Computed values

DFT (r2SCAN) run on AuSbF6 in P-1 finished: K/G = 3.10, compressional wave velocity = 2.04 km s⁻¹, shear sound velocity = 0.97 km s⁻¹, mean sound speed = 1.09 km s⁻¹, Debye temp. = 128 K, minimal lattice thermal conductivity (k_min) = 0.34 W/m·K
DFT (r2SCAN) run on Sc5GaTe4 in I4/m (remark: metallic, and in good metals electrons carry most of the heat) finished: K/G = 1.64, compressional wave velocity = 4.66 km s⁻¹, shear sound velocity = 2.70 km s⁻¹, mean sound speed = 3.00 km s⁻¹, Debye temp. = 306 K, minimal lattice thermal conductivity (k_min) = 0.66 W/m·K
DFT (r2SCAN) run on CrRh2Zn in Fm-3m (remark: metallic, and in good metals electrons carry most of the heat) finished: K/G = 2.26, compressional wave velocity = 5.64 km s⁻¹, shear sound velocity = 2.97 km s⁻¹, mean sound speed = 3.32 km s⁻¹, Debye temp. = 417 K, minimal lattice thermal conductivity (k_min) = 1.1 W/m·K
DFT (r2SCAN) run on SrZrN2 in P4/nmm finished: K/G = 2.68, compressional wave velocity = 5.87 km s⁻¹, shear sound velocity = 2.93 km s⁻¹, mean sound speed = 3.29 km s⁻¹, Debye temp. = 380 K, minimal lattice thermal conductivity (k_min) = 0.99 W/m·K